Within MN15-L, YTlSe2 (space group P63/mmc) is found to have a computed minimum direct band gap of 2.561 eV. SnPb2Si5 (space group Cm) was studied in GGA-PBEsol, where its ΔEf equals 0.27 eV per atom. ordered Sn0.2Si0.8 (space group C2/m) was studied in r²SCAN, where its mean Sn–neighbor distance (4 nearest neighbors) equals 2.577 angstrom. Within r²SCAN, CaLaZn (space group Cm) is found to have a N(E) within ~0.4 eV of EF of 0.914 states/eV per atom. ilmenite-type NaMnCl3 (-3% equibiaxial strain in (11-20)) was studied in PBEsol+SOC, where its magnetization M equals 1.00 μ_B/atom. Within SCAN0, InAl2N3 (space group P3m1) is found to have a computed band gap Eg of 3.23 eV. ordered Mg0.75Hg0.25O (space group C2/m) was studied in r²SCAN, where its computed minimum direct band gap equals 1.785 eV. Within r²SCAN, ZnAu2Al (space group P4/mmm) is found to have a mass density of 12.79 g cm⁻³, a nearest-neighbor distance averaged over all atoms of 2.732 angstrom, a lattice parameter along the a axis of 3.224 angstrom, a lattice constant c of 6.078 angstrom and an average Zn-site bond length (14 nearest neighbors) of 2.930 angstrom. Au4BC (space group P4/mmm) was studied in HISS (remark: without LO-TO splitting), where its highest Γ-point phonon frequency equals 245 cm-1. Rb3K3Te2SSe3 (space group R3) was studied in PET-OMat-S (machine-learned potential), where its speed of sound (shear waves, polycrystal) equals 1.413 km s⁻¹ and its ΘD (elastic) equals 136.7 K. Cd5Sn3Se8 (space group R-3m) (-3% equibiaxial strain in (0001)) was studied in GGA-PBEsol, where its lowest zone-center optical phonon frequency (negative if imaginary) equals 37.79 cm-1. Within r2SCAN+D3(BJ), ZrSnTi2Te8 (space group C2/m) is found to have a computed band gap Eg of 0.00 eV.